Ca5In4Sn [P4/mmm, tetragonal] by r2SCAN+SOC -> electronic DOS in a window of about ±0.2 eV centered on the Fermi energy 0.444 states/eV per atom
NbZrW2C4 [P2/m, monoclinic] by PBEsol -> atomic volume 10.9 A^3/atom
Sr2RuMnO6 [P4/mcc, tetragonal] by PBEsol -> electronic DOS in a window of about ±0.4 eV centered on the Fermi energy 0.488 states/eV per atom, spin polarization near the Fermi level 20.25 %, largest atomic spin magnetic moment 2.417 μ_B
CrMnPt4Al2 [P4mm, tetragonal] by PET-OMat-S (machine-learned potential) -> polycrystalline shear modulus in the Voigt-Reuss-Hill approximation 73.50 GPa, VRH-averaged elastic modulus E 194.1 GPa, C11 236.4 GPa, C12 147.7 GPa, C13 147.2 GPa, C33 266.5 GPa
LaRuPbSi [P21/m, monoclinic] by r2SCAN -> elastic Debye temperature θD 278.4 K
Ti3RuZn2 [P4/mmm, tetragonal], +3% uniaxial strain along [001] by r2SCAN+rVV10 -> electronic DOS in a window of about ±0.2 eV centered on the Fermi energy 0.444 states/eV per atom
Sc2FeCo [P4/mmm, tetragonal] by MACE-MPA-0 (machine-learned potential) (remark: without LO-TO splitting) -> ω_max(Γ) 221 cm-1
K4Na2SbBi [P-6m2, hexagonal] by HSE06 -> E_form -0.48 eV atom⁻¹
LiAcFeH6 [P3m1, trigonal], -1.5% uniaxial strain along [0001] by PBEsol (remark: doubtful) -> hole effective mass (harmonic mean over directions) 6.250 mₑ
CaMg [Pm-3m] by LDA -> electronic DOS in a window of about ±0.2 eV centered on the Fermi energy 0.904 states/eV per atom, average vF 5.088 10⁵ m/s, polycrystalline shear modulus in the Voigt-Reuss-Hill approximation 15.10 GPa, VRH-averaged elastic modulus E 38.57 GPa, C11 36.55 GPa, C12 24.92 GPa
Rb2GeSb2 [Ibam] by rSCAN -> theoretical band gap Eg 0.66 eV
SrMnIn3 [Pm-3m, cubic] by PBEsol -> atomic volume 25.8 A^3/atom
Ti3CoPt2Si3 [P3m1, trigonal] by PBEsol -> electronic DOS in a window of about ±0.2 eV centered on the Fermi energy 0.543 states/eV per atom
W2Pd2AgAu [Imma, orthorhombic] by r2SCAN -> electronic DOS in a window of about ±0.4 eV centered on the Fermi energy 0.441 states/eV per atom
CoHfF6 [R-3, rhombohedral] by r2SCAN (remark: doubtful: the cell isn't fully relaxed) -> atomic volume 15.9 A^3/atom
CAl4Cl6O [R3m, rhombohedral] by LDA (remark: doubtful: it includes the strain energy of another functional's geometry) -> E_form -0.98 eV atom⁻¹